Computed values

According to r2SCAN+U, orthorhombic CuFeGaO₄ (Imma) has a mass per unit volume of 5.75 g/cm³ and a formation energy with respect to competing phases of 78 meV per atom. At the optB86b-vdW level, monoclinic N₂O₄ shows a mass per unit volume of 1.94 g/cm³ and a formation energy with respect to competing phases of -91 meV per atom. In the lab, N2O4 (solid, Im-3) shows a density of 1.979 g/cm³ (78 K). At the r2SCAN+rVV10 level, PbSn4Te5 (I4/mmm) shows a mass per unit volume of 6.75 g/cm³, a formation energy with respect to competing phases of 4 meV per atom and a cohesive energy of 3.24 eV per atom. At the r2SCAN level, BaGdCl5 (C2/c) shows a mass per unit volume of 4.28 g/cm³, a formation energy with respect to competing phases of 1 meV per atom and a cohesive energy of 4.56 eV per atom. According to r2SCAN+rVV10, tetragonal Ag₂CdSiTe₄ (I4̄2m) has a mass per unit volume of 5.81 g/cm³, a formation energy with respect to competing phases of 13 meV per atom and a cohesive energy of 2.99 eV per atom. At the r2SCAN level, LuRuGe (Pnma) shows a mass per unit volume of 10.84 g/cm³, a formation energy with respect to competing phases of 33 meV per atom, a cohesive energy of 5.59 eV per atom and a Fermi-level density of states of 0.77 per eV per atom. According to r2SCAN, orthorhombic VNiGe (Pnma) has a mass per unit volume of 7.66 g/cm³, a formation energy with respect to competing phases of -56 meV per atom, a cohesive energy of 4.80 eV per atom and a Fermi-level density of states of 0.15 per eV per atom. At the r2SCAN level, Ti3C2N (P-3m1) shows a mass per unit volume of 5.07 g/cm³, a formation energy with respect to competing phases of 7 meV per atom, a cohesive energy of 7.01 eV per atom and a Fermi-level density of states of 0.22 per eV per atom. According to r2SCAN, Dy2MgTiO6 (P21/c) has a mass per unit volume of 7.29 g/cm³ and a formation energy with respect to competing phases of -6 meV per atom. At the r2SCAN level, KTb2CuTe4 (Cmcm) shows a mass per unit volume of 6.12 g/cm³ and a formation energy with respect to competing phases of 5 meV per atom. According to r2SCAN, K3OI (Pm-3m) has a mass per unit volume of 2.91 g/cm³, a formation energy with respect to competing phases of -2 meV per atom and a cohesive energy of 2.75 eV per atom. According to r2SCAN, tetragonal ScNbGe (P4/nmm) (treated as non-magnetic) has a mass per unit volume of 6.14 g/cm³, a cohesive energy of 5.49 eV per atom and a Fermi-level density of states of 1.187 per eV per atom. According to r2SCAN, Ru3Rh7 (P-6m2) has a mass per unit volume of 12.44 g/cm³, a formation energy with respect to competing phases of 9 meV per atom, a cohesive energy of 5.69 eV per atom and a Fermi-level density of states of 1.13 per eV per atom. At the r2SCAN level, ZnAl3 (Pm-3m) shows a mass per unit volume of 3.87 g/cm³, a formation energy with respect to competing phases of 41 meV per atom, a cohesive energy of 3.02 eV per atom and a Fermi-level density of states of 0.35 per eV per atom. At the r2SCAN+rVV10 level, hexagonal Cs₆ScS₄ (P6₃mc) shows a mass per unit volume of 3.74 g/cm³, a formation energy with respect to competing phases of -23 meV per atom, a cohesive energy of 3.40 eV per atom and a Fermi-level density of states of 0.24 per eV per atom. According to r2SCAN, tetragonal Ba₃OTe₂ (P4/nmm) has a mass per unit volume of 4.78 g/cm³, a formation energy with respect to competing phases of 157 meV per atom and a cohesive energy of 4.46 eV per atom. According to r2SCAN, orthorhombic CoC₄N₂H₄Cl₂ (Cmmm) has a mass per unit volume of 2.27 g/cm³, a formation energy with respect to competing phases of 178 meV per atom and a cohesive energy of 4.61 eV per atom. At the r2SCAN+rVV10 level, orthorhombic Zn(C₂H₅N₅)(CO₃) (Pna2₁) shows a mass per unit volume of 1.86 g/cm³, a formation energy with respect to competing phases of 99 meV per atom and a cohesive energy of 4.61 eV per atom. According to r2SCAN+U, rhombohedral RbCrF₆ (R3̄) has a mass per unit volume of 3.49 g/cm³ and a formation energy with respect to competing phases of -53 meV per atom. At the r2SCAN level, Cr₂AlC MAX phase (P6₃/mmc) shows a mass per unit volume of 5.27 g/cm³, a formation energy with respect to competing phases of -7 meV per atom, a cohesive energy of 4.68 eV per atom and a Fermi-level density of states of 0.43 per eV per atom. Measurements on it find a density of 5.24 g/cm³ (theoretical density from lattice parameters). According to r2SCAN, CaO2 (Pa-3) has a mass per unit volume of 3.02 g/cm³ and a cohesive energy of 4.68 eV per atom. Experimentally, CaO2 (I4/mmm) has a density of 3.23 g/cm³. According to r2SCAN, rhombohedral KInCr₂O₈ (R3̄) has a mass per unit volume of 3.73 g/cm³, a formation energy with respect to competing phases of -42 meV per atom and a cohesive energy of 4.67 eV per atom. According to HSE06, orthorhombic BaW₂O₆ (Cmcm) has a mass per unit volume of 7.95 g/cm³ and a formation energy with respect to competing phases of 80 meV per atom. According to r2SCAN, KPd5 (P6/mmm) has a mass per unit volume of 8.51 g/cm³, a formation energy with respect to competing phases of 75 meV per atom, a cohesive energy of 3.50 eV per atom and a Fermi-level density of states of 0.88 per eV per atom.